Simulation summary

compound & space group & case & theory & calculated minimum direct band gap [eV] \\
\hline
HgZn2Te3 & Cc & (010) surface, 19.8 Å film & r²SCAN-L & 1.135 \\
Rb2NiSb2 & - & (100) film, about 7 Å thick (on the ordered crystal's own axes), with As for the outermost Sb & HSE06 & 1.783 \\